1. O-deficient site (V_O) with added S close to the a-HfO$_{2}$/a-In$_{3}$GaZn$_{2}$O$_{8}$ interface, depth in a-In$_{3}$GaZn$_{2}$O$_{8}$ = 0.5 Å, relative to interface 1: TASK (remark: one site in one model; the glass itself may hold the carrier; includes a wider rearrangement of the stack; the same calculation in HSE06 missed its lab check) +6/0 CTL referenced to the VBM of amorphous In$_{3}$GaZn$_{2}$O$_{8}$ 0.67 eV